First-principles data

cleavage of the SnCl2–C2H4 bond in gas-phase SnCl2(C2H4) by B2GP-PLYP-D3(BJ)//ωB97X-D3(BJ) (remark: not checked against measurements) => BDE at 0 K 0.37 eV
RP Sr2TiO4, (001) film at -2% biaxial strain, space group I4/mmm, the ideal Ruddlesden-Popper cell's axes a ≤ b, single domain at 0 K and fixed strain by PBEsol (remark: the same calculation in r2SCAN+rVV10 missed its lab check) => mean static relative permittivity 39.7, total (electronic + ionic) out-of-plane dielectric constant 23.2, static ε_r (E ∥ a) 47.9, static dielectric tensor component ε_bb 47.9, c-axis static κ 23.2
vacant O site near the boundary between non-crystalline HfO2 and non-crystalline InGa3Zn2O8, 6.3 Å into the amorphous InGa3Zn2O8 from interface 1, total charge +2, reaction: H in the O vacancy + H on a nearby anion → the vacancy + H2 by HSE06 (remark: one path at one site in one model; the H2 is bound to the site; a doubtful saddle; an unconfirmed saddle; not checked against measurements) => E_a,fwd 1.24 eV
Ta(HCl)(NH)Cl2* → Ta(NH)Cl2* + HCl* on TaN(10-11) (ε phase, N-term.) by RPBE//rev-vdW-DF2 (remark: a reactant or product has no intact minimum) => barrier height from the adsorbed reactant to the transition state 0.73 eV
AlHBr(ads) → AlBr(ads) + H(ads) on Al3Sc(111) with mixed Al/Sc termination by rev-vdW-DF2 => d_TS(Al-H), breaking bond 2.28 Å, modulus of the imaginary harmonic frequency of the transition structure on a rigid slab 479 cm⁻¹, net QTAIM charge on the adsorbate in the transition state -0.91 e, zero-point vibrational energy correction to the forward reaction barrier -0.06 eV
the reaction RuCp2(g) + 25/3 O3(g) → Ru(s) + 10 CO2(g) + 5 H2O(g) by ωB97M-V with measured sublimation enthalpies (remark: this method missed its lab check) => 298 K reaction enthalpy -70.48 eV
(001)-oriented rock-salt MgO/BeO superlattice, 7 and 1 cation planes in turn, stress-free, space group P21 by r2SCAN+rVV10 (remark: not checked against measurements; functionals give different space groups) => average Mg bond length 2.090 Å, length of the shortest bond to any magnesium atom 1.990 Å, Mg effective coordination number 6, largest Mg displacement magnitude u_max from ideal positions 0.14 Å, average Be bond length 1.592 Å, length of the shortest bond to any beryllium atom 1.556 Å
CH3CH(CH3)O(ads) on Ti5Si3(0001), mixed Si–Ti termination, 1.44 nm² cell by optB88-vdW//rev-vdW-DF2 (remark: not checked against measurements) => ΔE_f per adsorbate at θ = 2.1 nm⁻² (ref. CH4(g), H2O(g), H2(g)) -0.74 eV
Au (space group Fm-3m), Al on Au's site at the top of the slip by 1/6[11-2] on (111) by RPBE on r2SCAN geometries (remark: not checked against measurements) => segregation energy at the site closest to the fault plane (negative = bound) -0.025 eV
an extra Sb atom in amorphous Si3N4, charge 0, mean over cells by r2SCAN (remark: a learned potential made the glass; the guest binds to a flaw of the glass in some cells) => Bader charge of Sb at the start of migration 0.62 e, N↑ − N↓ in the initial state of migration 1 μB, closest-atom distance from Sb at the starting site for migration 2.18 Å, elastic strain energy of the glass network at the start of migration 3.94 eV
wurtzite aluminum nitride (space group P6_3mc, No. 186), aluminum-site silicon, charge 0, spin 1/2, about Cs symmetry, nucleus: Si with 4 N at 1.80 to 1.89 Å, part of the defect and with the most spin by HSE06 (remark: this charge is never the stable one) => spin density integrated over the atom's Voronoi cell 0.233 electrons, spin-up minus spin-down s occupation in the atom's PAW sphere 0.012 electrons, atomic p spin population ρ_p (PAW sphere) 0.050 electrons, d-projected spin magnetization within the atom's PAW sphere 0.027 electrons
Hf(OEt)4 adsorbed on hydroxylated monoclinic ZrO2(-111), with 4.5 bridging OH per nm², coverage 0.56 per nm², intact by HSE06-D3//r2SCAN+rVV10 (remark: not checked against measurements; counts from the monomer, though the vapour can be largely dimers; a bond of the surface opens) => E_ad (negative values indicate attraction to the surface) -4.42 eV